Calculated properties

With DFT (r2SCAN), we obtain for the iron interstitial in normal spinel MgAl2O4 (remark: this charge state isn't settled) a distance from the Fe atom to its nearest neighbour, O (charge +4) of 1.82 Å.